Computed values

According to r2SCAN-D4//ωB97X-D3(BJ), gaseous Mo(NtBu)2F2 (name: bis(tert-butylimido)difluoromolybdenum) (remark: not checked against measurements) has a vertical ionization potential of 8.54 eV, an adiabatic IE of 7.86 eV, an EA_vert of 0.09 eV, an adiabatic electron affinity of 1.05 eV and a negative-ion vertical detachment energy of 1.68 eV.
According to B2GP-PLYP-D3(BJ)//ωB97X-D3(BJ), gaseous GaMe2(OiPr) (name: isopropoxodimethylgallium) (remark: not checked against measurements) has a vertical ionization potential of 9.59 eV, an adiabatic IE of 8.73 eV, an adiabatic electron affinity of 0.00 eV and a negative-ion vertical detachment energy of 0.93 eV.